With DFT-LDA, we obtain for SnSSe/ZrS<sub>2</sub> heterobilayer (top/bottom) in AbC/AcB stacking, upper layer S-Sn-Se bottom to top (sites lettered from the bottom, anions in capitals, strained to a common lattice) (remark: not checked against measurements) a vertical distance between the nearest atomic planes of adjacent layers of 2.774 Å, a potential step ΔV (upper minus lower vacuum) of 336.7 mV, a rigid-layer shear (C) mode frequency of 19.8 cm⁻¹ and a layer-breathing phonon frequency with the layers treated as rigid of 38.7 cm⁻¹.